Simulation summary

Formula & Case & Functional & Remark & Lowest principal elastic dipole moment at charge +1 and E_F = E_v (positive sign: defect expands the lattice) [eV] & Elastic dipole tensor, middle principal component, q = +1, E_F at VBM, positive if the defect expands the lattice [eV] & Most positive principal value of the elastic dipole tensor for charge state +1, Fermi level pinned at the VBM (positive for an expansive defect) [eV] \\
\hline
4H-SiC & Sc–P defect pair (Sc_Si–P_Si), in its lowest form at each charge & DD-r2SCAN & not checked against measurements & 1.8 & 11.3 & 15.2 \\